First-principles data

When SrLaAuS3 in No. 63 is calculated with DFT-PBEsol, the energy of formation is -1.7 eV/atom.
When bismuth selenide bromide (BiSeBr) in No. 11 is calculated with HSE06+D3, the mean distance from the Se site to its 3 nearest neighbours is 2.819 Å.
When aluminum(II) oxide (AlO) in No. 44 (on the lattice of GaO) is calculated with PET-OMAD-S (machine-learned potential) (remark: without LO-TO splitting), the top optical phonon is 638 cm-1.
We ran HSEsol+SOC on Ca2Au2PSb in No. 156 (at 2 GPa) and found that its computed band gap is 0.0 eV.
We ran B3LYP on NaLa2CsTe4 in No. 10 (on the lattice of NaLa2TlTe4) and found that its computed band gap is 2.7 eV.
When gadolinium orthovanadate (GdVO4) in No. 125 (-3% uniaxial strain along [110]) is calculated with DFT (r2SCAN), the net moment is 1.2 μB/atom.
We ran SCAN+rVV10 on CsGeAs in No. 156 and found that its energy of formation is -0.3 eV/atom.
We ran DFT (r2SCAN) on Ta2CrMn2Fe in No. 12 (remark: doubtful) and found that its density of states within about 0.2 eV of the Fermi level is 0.754 states/eV per atom, its spin polarisation near the Fermi level is 7.65 % and its largest spin moment on one atom is 2.308 μB.
When Pd2Cd5Cu in No. 65 (on the lattice of Pd2Cd5Au) is calculated with hybrid DFT (HSE06), the computed band gap is 0.0 eV.
We ran hybrid DFT (HSE06) on Ta2WTi3 in No. 38 (remark: doubtful: it includes the strain energy of another functional's geometry) and found that its energy of formation is 0.1 eV/atom.
When AgZnInSeS2 in No. 1 is calculated with SevenNet-0+D3(BJ) (machine-learned potential), the transverse speed of sound in a polycrystal is 1.649 km/s and the elastic Debye temperature is 193.4 K.
We ran GFN1-xTB (tight binding) on ordered InP0.8As0.2 in No. 119 and found that its lowest optical phonon at the zone centre (negative if imaginary) is 32.66 cm⁻¹.
We ran hybrid DFT (HSE06) on Lu2InSn3O6 in No. 12 and found that its volume is 16 Å³/atom.
We ran DFT (r2SCAN) on NaCaP in P4/nmm and found that its volume is 23 Å³/atom.
We ran DFT-PBEsol on YRuP in No. 189 and found that its bulk modulus is 164 GPa.
When Ag2Cu3 in No. 12 is calculated with DFT (LDA), the computed band gap is 0.0 eV.